DFT results

- L12 Pt₃Al, tin incorporated on the aluminum sublattice, 1/8 substitution: GGA-PBEsol substitution energy E_sub 1.24 eV
- GaAl₃B₂As₆ (#156), silicon incorporated on the arsenic sublattice (site 3 of 6), 1/24 substitution: r²SCAN substitution energy E_sub 2.23 eV